First-principles data

At the r2SCAN+rVV10 level, (cyclopentadienyl)indium adsorbed on clean Mo(110) (1.12 nm² of surface per supercell) (remark: the adsorbed molecule has a nearly broken bond) shows a shortest distance from the molecule's In to the surface's Mo of 2.80 Å, a shortest distance from the molecule's C to the surface's Mo of 2.32 Å, a shortest distance from the molecule's H to the surface's Mo of 2.01 Å, an elongation of the molecule's most stretched In-C bond on adsorption of 48 % and a net Bader charge of the adsorbed molecule of -0.60 e.